HSEsol predicts that NbTaK₂O₆ [Imm2] (remark: doubtful: it includes the strain energy of another functional's geometry) has an alloy formation enthalpy from the Amm2 parent compounds KNbO₃ and KTaO₃ of 3.079 meV/atom.